DFT results

Task: estimate the rVV10 result for Hg2AsI2 (No. 2).
Answer: volume 34.3 Å³ per atom

Q: What does DFT (PBEsol) give for Au5YBa2S6 (No. 12) (on the lattice of Ba2YAg5S6) (remark: without LO-TO splitting)?
A: The top optical phonon is 321 cm⁻¹.

Task: estimate the DFT (PBEsol) result for Zn2KRbAs2 (No. 164).
Answer: elastic Debye temperature 264.4 K

Task: estimate the v2-sregTM result for Al2Cd2ZnSe6 (No. 1).
Answer: hole mass (harmonic mean over directions) 1.203 m_e